{"compound": "C54-TiSi2", "system": "+2.4% strain along the [001] axis, no transverse cell relaxation", "method": "r²SCAN", "⟨d_NN⟩ [Å]": 2.571, "minimum first-shell distance around Ti [Å]": 2.594, "distance from titanium to the furthest atom in its first coordination sphere [Å]": 2.784}